Simulation summary

- an O vacancy with Mg in place of Hf beside it near the interface of amorphous HfO2 on amorphous In2O3, 0.0 Å into the amorphous HfO2 from interface 1: HISS (remark: one site in one model; a metastable level in HSE06; involves a charge at which the stack's own anions bond to each other; the same calculation in HSE06 missed its lab check) (+2/+1) charge transition level above the VBM of amorphous In2O3 2.22 eV